Simulation summary

Crystal  Space group  System  Functional  Lattice constant a [Å]  Lattice constant c [Å]  Density [g/cm³]  Mean distance to the nearest neighbour [Å]  Shortest distance from O to its first shell of neighbours [Å]  Longest distance from O to its first shell of neighbours [Å]  measured
LiBO2  I-42d  -0.5% uniaxial strain along [001]  GGA-PBEsol  4.200  6.499  2.883  1.602  1.485  1.485  unstrained LiBO2 (phase not stated): density = 2.18 g/cm³ (298 K, monoclinic); unstrained LiBO2 (γ, I-42d): a = 4.196, c = 6.511 Å (X-ray diffraction)